| compound | space group | case | method | remark | directionally averaged hole effective mass (harmonic mean) [m_e] |
|---|---|---|---|---|---|
| Hg3Mg5S7Se | P3m1 | - | rSCAN | - | 0.465 |
| LaSO | Cmce | -3.6% (010) biaxial strain | PBEsol+D3(BJ) | doubtful | 1.057 |